Computed values

With r2SCAN with half a core hole, we obtain for an O atom (neighbours In at 2.08 Å (which has 5 O), In at 2.12 Å (5 O), In at 2.12 Å (6 O); 2.32 Å from the defect) at an O vacancy (charge +2; the missing O was bonded to 3 In and 1 Ga; nearest metals In at 2.4 Å, In at 2.5 Å, In at 2.5 Å, Ga at 2.5 Å and Ga at 3.2 Å) in amorphous In-Ga-Zn-O (In:Ga:Zn = 1:4:1) (remark: such values missed their lab check; a learned potential made the glass; includes a lasting rearrangement of the glass) an E$_{onset}$(with defect) − E$_{onset}$(without defect) for the same atom's O K-edge absorption of -0.67 eV and a change in oxygen K-edge X-ray absorption centroid energy from that of the same atom without the defect of -0.44 eV. With r2SCAN with half a core hole, we obtain for an O atom (of a hydroxyl; neighbours Zn at 2.00 Å (which has 5 O), Zn at 2.05 Å (4 O), In at 2.21 Å (5 O); H at 1.001 Å; 1.0 Å from the defect) at interstitial H (charge +1; as a hydroxyl; nearest metals Zn at 2.4 Å, Zn at 2.4 Å, In at 2.5 Å, Ga at 2.6 Å and Ga at 2.9 Å) in amorphous InGaZnO$_{4}$ quenched at 3 K/ps (remark: such values missed their lab check; a learned potential made the glass; includes a lasting rearrangement of the glass) an E$_{onset}$(with defect) − E$_{onset}$(without defect) for the same atom's O K-edge absorption of 1.99 eV and a change in oxygen K-edge X-ray absorption centroid energy from that of the same atom without the defect of 1.59 eV.